IF [Cmcm] | r²SCAN | calculated smallest direct gap 1.102 eV
Zn6Se5O [Pm], on the lattice of Zn6S5O | SOGGA (remark: doubtful: the gap is so narrow that the bands may be crossed or inverted) | calculated smallest direct gap 0.099 eV
Sb2Se2Te [R3m], +2.4% uniaxial strain along [1-100], other dimensions held | LC-ωPBE | calculated smallest direct gap 4.485 eV
In4SnO8 [C2/m], -1.6% uniaxial strain along [001] | HSE | calculated smallest direct gap 2.761 eV
In4Ga3P3As4 [R3m], +3% uniaxial strain along [0001], other dimensions held | HSE | calculated smallest direct gap 0.429 eV | strain energy 9.311 meV atom⁻¹ | stress along the uniaxial loading direction (positive for tension) 3.906 GPa
LiBiS2 [R-3m], +1.5% biaxial strain in the (0001) plane | evGW@r²SCAN | calculated smallest direct gap 2.155 eV
H5NBr2 [Imm2], at 2 GPa | HSE06+D3 | calculated smallest direct gap 5.968 eV
MgZnS2 [P-4m2] | OFR2 | calculated smallest direct gap 2.810 eV
HfO2 [Pca2_1], -4.5% uniaxial strain along [001] | LDA (VWN) | calculated smallest direct gap 4.240 eV [lab value: unstrained HfO2 (phase not stated): smallest direct gap 5.9 eV]
GaAl5P6 [P-4m2], at 3 GPa | M08-SO | calculated smallest direct gap 4.112 eV
NaCuHgHfSSe3 [P1] | DFT-LDA | calculated smallest direct gap 0.676 eV
InAlPAs [Pmm2] | HSE | calculated smallest direct gap 1.637 eV
ZnHfO3 [R-3] | DD-RSH-CAM | calculated smallest direct gap 7.308 eV
Pb3CdSe3Te [R3m] | SCAN+rVV10 | calculated smallest direct gap 0.821 eV
LiTiPdTl [F-43m], on the lattice of LiTiPdAl | r²SCAN | calculated smallest direct gap 1.300 eV
RbKZn2Sb2 [P-3m1] | PBE0 | calculated smallest direct gap 1.903 eV